DFT-r2SCAN run on Hf6Cu7Zn16 (space group Fm-3m, no. 225) finished: density = 10 g/cm³
DFT-r2SCAN run on Sc3RhGa12 (space group P4/mmm, no. 123) finished: interband ε2 (3 eV) = 17, interband ε2 (5 eV) = 9.9